Crystal	Symmetry	Functional	Density [g/cm³]	Energy above competing phases [meV/atom]	Cohesive energy [eV/atom]	States at Fermi level [per eV per atom]
PtTi₃	#223	r2SCAN	8.82	-115	5.63	0.71